Simulation summary

CdZn₂HgS₄ [Pm] / r2SCANh (remark: doubtful: it includes the strain energy of another functional's geometry) / ΔH_mix relative to HgZn₃S₄ (Amm2) and HgCd₃S₄ (Amm2) 18.39 meV per atom